Computed values

| compound | case | theory | remark | result |
|---|---|---|---|---|
| adsorbate-free GaN(112̄0) | reaction C3H8(g) → CH(CH3)2* + H* (dissociative adsorption; CH(CH3)2 goes to the Ga atom and H to the N atom) at two bonded surface atoms (bare Ga and bare N), 1.14 nm² surface cell | r2SCAN+rVV10 | charges from the smooth valence density | q_Bader(reacting N) at the TS -1.54 e; q_Bader(reacting Ga) at the TS 1.56 e; q_Bader(reacting C) at the TS -0.35 e; q_Bader(reacting H) at the TS 0.34 e |
| clean InN(0001̄) 2x2, In adatom model | reaction Ga(C2H5)3(g) → Ga(C2H5)2* + C2H5* (dissociative adsorption; Ga(C2H5)2 goes to the N rest atom and C2H5 to the In adatom) at an adatom and the nearest rest atom (bare In and bare N), surface cell area 1.30 nm² | r2SCAN+rVV10 | - | net Bader charge of the reacting N atom at the saddle point -1.55 e; net Bader charge of the reacting In atom at the saddle point 1.35 e; net Bader charge of the reacting Ga atom at the saddle point 1.39 e; net Bader charge of the reacting C atom at the saddle point -0.47 e |